PBE predicts that an Ag_Cu center in copper (Cu) (6.25% Ag) (remark: doubtful: the k-mesh, or the interpolation on it, may be too coarse) has a density of states within about 0.4 eV of the Fermi level of 0.306 states/eV per atom.

optB88-vdW predicts that a neutral Hf vacancy (next to 3 C and 3 N) in Hf2ZrCN2 in P3m1 (24-atom cell) has a density of states within about 0.4 eV of the Fermi level of 0.165 states/eV per atom.